Simulation summary

* ZrNb<sub>2</sub>Al<sub>4</sub> in I4/mmm: r2SCAN+rVV10 with HSE06's edges n-type Schottky barrier height on GaN(10−10) (r2SCAN+rVV10 with HSE06 band edges) 1.21 eV, r2SCAN+rVV10 p-type SBH with GaN(10−10) using band edges from HSE06 2.04 eV
* interface of GaAs with GaP on a (001) GaAs<sub>0.6</sub>P<sub>0.4</sub> substrate: HSE06 + SOC CBO (second layer − the first layer) -0.000771 eV, VBO (first layer − the second layer) 0.457 eV, theoretical energy gap of the first layer 1.39 eV, theoretical energy gap of the second layer 1.85 eV
* monolayer phosphorene on WSi2(110): r2SCAN+rVV10 with HSE06 band edges (remark: this method failed a lab check: a barrier's change between two contacts, against spectra) n-type barrier height 0.497 eV, p-type barrier height 1.02 eV
* I4/mcm W5Si3(101) on R-3m Ba3P2O8(0001): r2SCAN+rVV10 shortest nearest-neighbour distance across the interface 2.07 Å, interface dipole 3.66 eV
* tetragonal InGaP<sub>2</sub>(100) [zincblende (110)] on rhombohedral AlF<sub>3</sub>(10-14): r2SCAN+rVV10 with HSE06 band edges VBO (film − the substrate) 6.53 eV, CBO (film − the substrate) -2.44 eV
* zinc-blende BeTe(110) on tetragonal Ba<sub>4</sub>Sb<sub>2</sub>O(001): r2SCAN+rVV10 with HSE06 band edges VBO (film − the substrate) -0.873 eV, CBO (film − the substrate) 0.554 eV
* orthorhombic Zn<sub>2</sub>SnO<sub>4</sub>(101) [spinel (111)] grown on hexagonal GaS(0001): r2SCAN+rVV10 interfacial work of separation 0.438 J/m2, shortest nearest-neighbour distance across the interface 2.23 Å, interface dipole 1.97 eV
* orthorhombic CsCuO(110) on hexagonal MoSe<sub>2</sub>(0001): r2SCAN+rVV10 with HSE06 band edges VBO (film − the substrate) 0.723 eV, CBO (film − the substrate) 1.51 eV
* MoO3 on Bi2Se3: HSE06 with r2SCAN's spin-orbit shift (remark: unreliable, as it has next to no gap) theoretical energy gap of the bottom layer 0.915 eV, theoretical energy gap of the top layer 3.04 eV
* cubic ZnS(111)B grown on β-BaO<sub>2</sub>H<sub>2</sub>(001), lattice match 2: r2SCAN+rVV10 interfacial work of separation 1.36 J/m2, shortest nearest-neighbour distance across the interface 1.96 Å, interface dipole 2.50 eV
* interface of Ge with Si<sub>0.4375</sub>Ge<sub>0.5625</sub> on a (001) Si<sub>0.4375</sub>Ge<sub>0.5625</sub> substrate: HSE06 + SOC CBO (second layer − the first layer) -0.186 eV, VBO (first layer − the second layer) 0.456 eV, theoretical energy gap of the first layer 0.688 eV, theoretical energy gap of the second layer 0.958 eV
* SrMoO<sub>4</sub>(112) (scheelite type) covered by Fe(110): r2SCAN+rVV10 with HSE06 band edges n-type barrier height 0.711 eV
* bcc Cr(110) grown on cubic Cs<sub>2</sub>PbCl<sub>6</sub>(110), lattice match 2: r2SCAN+rVV10 shortest nearest-neighbour distance across the interface 2.33 Å, interface dipole -1.67 eV
* D0a TaNi<sub>3</sub>(010) grown on orthorhombic Cu<sub>2</sub>GeTe<sub>3</sub>(010): r2SCAN+rVV10 interfacial work of separation 2.55 J/m2, shortest nearest-neighbour distance across the interface 2.44 Å, contact potential difference 0.129 eV
* fcc Pt(110) grown on hexagonal MoN(10-11), lattice match 3: r2SCAN+rVV10 interfacial work of separation 3.90 J/m2, shortest nearest-neighbour distance across the interface 1.99 Å, contact potential difference 1.57 eV
* Fm-3m Pd(100) on I-42d ZnSnP2(110), fit 4: r2SCAN+rVV10 (remark: this method failed a lab check: work of separation) interfacial work of separation 3.20 J/m2